Simulation summary

1. trigonal lead hafnium nitride PbHfN₂ in No. 156: PET-MAD-S 1.6+D3(BJ) (machine-learned potential) wavenumber of the lowest-lying optical phonon at the Brillouin zone centre (negative if imaginary) 58.61 cm⁻¹
2. SC16 GaAs in Pa-3, at 2 GPa: GFN1-xTB (tight binding) wavenumber of the lowest-lying optical phonon at the Brillouin zone centre (negative if imaginary) 54.76 cm⁻¹